Computed values

an isolated pair of neutral Cd and Te atoms, lowest electronic state found
functional: scalar-relativistic r²SCAN
energy of the next electron configuration found above the lowest at 2.4 Å separation: 0.40 eV
energy of the next electron configuration found above the lowest at 2.6 Å separation: 0.02 eV

a-In-Ga-O (cation ratio In:Ga = 1:5), Ga atom (bonded to 4 O at 1.83 to 1.93 Å), sample 2, generated by quenching, no defect introduced
functional: HSE06 on r²SCAN geometries
remark: such values missed their lab check; a learned potential made the glass
⁷¹Ga quadrupole coupling constant (C_Q): 14.1 MHz

a-InGaZnO (In:Ga:Zn = 1:3:6), Zn atom (with a share of the trapped electrons; neighbours O at 1.93 and 1.98 Å; nearest metal Zn at 2.47 Å; 1.63 Å from the defect) at an O vacancy holding one H (charge -1; as H on metal; the missing O was bonded to 1 Ga and 3 Zn; nearest metals Zn at 1.4 Å, Zn at 1.4 Å, Zn at 1.6 Å, Zn at 3.4 Å and Zn at 3.4 Å)
functional: DFT-r2SCAN
remark: such values missed their lab check; a learned potential made the glass; metals trap two of the electrons, and in HSE06 such forms are almost never as stable as charge +1
⁶⁷Zn NQCC (C_Q): 44.8 MHz
EFG asymmetry parameter η: 0.34

ZrO$_2$:Sc (Pca2₁, 6.25% cation-site substitution, 1.56% of O sites vacant for charge balance), (111) thin film, in-plane biaxial strain +1%, one Zr$_{30}$Sc$_2$O$_{63}$ quasirandom supercell, homogeneous ferroelectric switching along the Pbcm path in which O²⁻ penetrates the cation planes
functional: HSE06 on r²SCAN+rVV10 geometries
calculated VBM–CBM gap (at the transition state): 4.8 eV

CF$_2$O_ads on molybdenum (110)
functional: detailed balance with unit sticking on optB88-vdW//rev-vdW-DF2
remark: the same calculation in rev-vdW-DF2 missed its lab check on binding energies; some starts fell apart, so it may be short-lived
log10 k$_{des}$(200 °C) in s⁻¹: 1.2
log10 k$_{des}$(300 °C) in s⁻¹: 3.8
log10 k$_{des}$(400 °C) in s⁻¹: 5.7

amorphous HfO2 with 6.7 F per nm², reaction Hf(acac)3* + F* + Hacac(g) → Hf(acac)4* + HF(g) at a top Hf atom (originally bonded to 5 F and 1 O), 1.19 nm² cell
functional: RPBE//r²SCAN+rVV10
remark: not checked against measurements; a state may be metastable; crowded by its periodic images; one patch of a glass that a learned potential made; the surface is metastable, as it has a lower form
energy change on ligand uptake: 1.64 eV

a-In-Zn-O (cation ratio In:Zn = 2:1), O atom (bonded to 3 In and 1 Zn; 2.86 Å from the defect) at interstitial H (charge -1; as H on metal; nearest metals Zn at 1.6 Å, Zn at 1.7 Å, In at 3.0 Å, Zn at 3.3 Å and In at 3.4 Å)
functional: DFT-r2SCAN
remark: such values missed their lab check; a learned potential made the glass; usually not the lowest form at this charge
electric quadrupole coupling constant C_Q of the O-17 nucleus: -1.21 MHz
EFG asymmetry parameter η: 0.75

gas-phase dissociative ionization e⁻ + SnH(vinyl) → Sn(vinyl)⁺ + H + 2 e⁻
functional: B2GP-PLYP-D3(BJ)//ωB97X-D3(BJ)
remark: not checked against measurements
0 K thermochemical limit for the reaction: 9.20 eV

amorphous hydrogenated silicon carbonitride (a-SiCN:H) containing 21 at.% hydrogen (Si$_{46}$N$_{32}$C$_{26}$H$_{28}$ model), one NH3 molecule, static structure, most stable location in one simulation box, center-to-nearest-atom distance in undisturbed glass: 0.4 Å, shortest contact: N···Si 1.86 Å
functional: r²SCAN+rVV10
remark: the glass is a bond-switching model; bonds of the glass change; for the intact gas, which may also react with the glass; counted from a lower form of the glass
7th highest harmonic frequency of the guest (host atoms fixed): 930 cm-1
8th highest harmonic frequency of the guest (host atoms fixed): 830 cm-1
9th highest harmonic frequency of the guest (host atoms fixed): 500 cm-1
10th highest harmonic frequency of the guest (host atoms fixed): 390 cm-1
11th highest harmonic frequency of the guest (host atoms fixed): 240 cm-1
12th highest harmonic frequency of the guest (host atoms fixed): 190 cm-1

a-SiO$_2$/a-InGaZnO$_4$ stack, O atom (bonded to 1 Si at 1.60 Å and 1 In at 2.01 Å with an angle of 136°; 1.5 Å from the defect's centre; 1.1 Å into the amorphous SiO2 from the interface) at interstitial H (charge +1; at the interface) in a stack
functional: PBEsol ΔSCF on HSE06 geometries
remark: atoms' shifts narrowly missed their lab check; one small model of the interface; includes a wider rearrangement of the stack
E$_B$(O 1s, with defect) − E$_B$(O 1s, same atom without defect): 1.22 eV
O 1s binding-energy shift excluding final-state screening, vs. the same atom with no defect: 1.26 eV
O 1s ΔBE, final-state part (with defect minus without, same atom): -0.04 eV

HfSiO$_4$ with an amorphous structure, reaction Hf-O + NH3 → Hf-NH2 + H-O of one molecule with one Hf-O bond, one typical reaction site, bond length 2.07 Å, first shell of the attacked Hf: 6 O, of the leaving O: 1 Si and 2 Hf at 100° and 141° to the bond
functional: transition-state theory on r²SCAN+rVV10
remark: not checked against measurements; a learned potential made the glass; the search is unsure in glasses with a metal; the attacked bond doesn't fully break; no tunnelling or back reaction
decadic logarithm of the rate coefficient in s⁻¹ for a molecule in the site neighbouring the bond at 400 °C: 0.7
reaction rate per bond at 400 °C in equilibrium with a gas reservoir at 1 bar (log10 of the value in s⁻¹): -5.8
decadic logarithm of the rate coefficient in s⁻¹ for a molecule in the site neighbouring the bond at 900 °C: 5.9
reaction rate per bond at 900 °C in equilibrium with a gas reservoir at 1 bar (log10 of the value in s⁻¹): -1.3

gas-phase reaction Ti(NMe2)4(PH3) → Ti(NMe2)4 + PH3
functional: CCSD(T)//PBE0-D3(BJ)
remark: not checked against measurements; a ligand is only loosely held
BDE_298: 11.7 kJ/mol

an isolated pair of neutral Xe and Ir atoms, lowest electronic state found, relative to the separate atoms
functional: scalar-relativistic ωB97M-V
remark: not checked against measurements
energy relative to the separated atoms at R = 0.4 Å: 8804.0 eV
energy relative to the separated atoms at R = 0.45 Å: 6128.5 eV
energy relative to the separated atoms at R = 0.5 Å: 4421.7 eV
energy relative to the separated atoms at R = 0.6 Å: 2467.7 eV
energy relative to the separated atoms at R = 0.7 Å: 1427.0 eV
energy relative to the separated atoms at R = 0.8 Å: 852.1 eV

beta-gallium(III) oxide [C2/m], O-site vacancy complexed with Sn replacing Ga, charge +1, on the O site with 3 Ga at 1.84 to 1.94 Å and the Ga site with 4 O at 1.84 to 1.87 Å, atom: O with 2 Ga at 1.84 to 1.94 Å and 1 Sn at 2.05 Å, 2.0 Å from the defect
functional: PBEsol ΔSCF on r²SCAN geometries
remark: such values missed their lab check
O 1s XPS chemical shift vs. the equivalent site in the defect-free crystal: -0.07 eV
O 1s XPS chemical shift vs. the mean of all oxygen sites in the defect-free crystal: 0.04 eV

SiCl4 adsorbed on Ir(111)
functional: r²SCAN+rVV10//rev-vdW-DF2
remark: the same calculation in rev-vdW-DF2 missed its lab check on binding energies
ΔG$_{ads}$ (harmonic approximation, 200 °C, 10 Pa): 0.52 eV
ΔG$_{ads}$ (harmonic approximation, 300 °C, 10 Pa): 0.75 eV
ΔG$_{ads}$ (harmonic approximation, 400 °C, 10 Pa): 0.97 eV

rutile (titanium dioxide), Cu replacing Ti, charge 0, spin 3/2, about C1 symmetry, nucleus: O with 3 Ti at 1.91 to 2.00 Å, 3.54 Å from the atom with the most spin, mean of 2 alike
functional: PBEsol on HSE06 geometries
remark: a lower, rearranged state exists
isotropic part of the ¹⁷O hyperfine tensor: -1.21 MHz
anisotropic ¹⁷O hyperfine coupling constant b (A∥ = a + 2b): -2.05 MHz
¹⁷O quadrupole coupling constant: 0.96 MHz
Voronoi spin population of the atom: 0.041 electrons